Calculated properties

* Pd7Ag6 (R-3m), neutral Ag vacancy (16-fold site), 52-atom cell, Pd-rich: r2SCAN meta-GGA defect formation enthalpy ΔHf 1.55 eV
* RbVOBr₄ (No. 5), neutral oxygen-site vacancy, 28-atom supercell, elemental reference states: r2SCAN+D3(BJ)-ATM defect formation enthalpy ΔHf 2.14 eV